Computed values

PET-OMat-S (machine-learned potential) predicts that LaCuCoGe2 [I-4m2] has a ΔEf of -0.52 eV/atom.